{"compound": "LiH2N", "space_group": "#138", "method": "PBE+D3(BJ)", "structural energy difference relative to the I-4 form [meV/atom]": 23.03}